First-principles data

[HSE06 ΔSCF on r²SCAN geometries] amorphous In-Ga oxide (In:Ga = 2:1), O atom (neighbours Ga at 1.92 Å (which has 4 O), Ga at 2.02 Å (4 O), In at 2.32 Å (6 O), In at 2.41 Å (7 O); 2.63 Å from the defect) at an O vacancy with one H 4.4 Å away (charge +1; as H on metal; the missing O was bonded to 1 In and 2 Ga; the metals nearest to the vacant site are Ga at 2.1 Å, Ga at 2.5 Å, In at 2.7 Å, In at 3.1 Å and Ga at 3.2 Å) (remark: not checked against measurements; a learned potential made the glass; without the cell's charged background, about 0.2 eV higher per unit of positive charge): core-level O 1s binding-energy shift (relative to its element's mean in the defect-free film) = 0.14 eV